DFT results

[r2SCAN meta-GGA] In2GaScAl2N6 [Cm] (remark: doubtful: it includes the strain energy of another functional's geometry): mixing enthalpy with respect to P31m In2GaAl3N6 and P31m In2GaSc3N6 = -13.06 meV per atom